Simulation summary

YTiB4 in Pmma, 2 + 2 superlattice by MS2 (remark: doubtful: it includes the strain energy of another functional's geometry) => formation energy -0.72 eV per atom
Zr4AlSn in I422 by rev-vdW-DF2 (remark: doubtful: it includes the strain energy of another functional's geometry) => formation energy -0.41 eV per atom
Ba2Mn2Ni2Sb3As in C2, #5 by PBEsol => formation energy -0.47 eV per atom
ZnAlBSe4 in I-4, #82 by r2SCAN+D4 (remark: doubtful: it includes the strain energy of another functional's geometry) => formation energy -0.65 eV per atom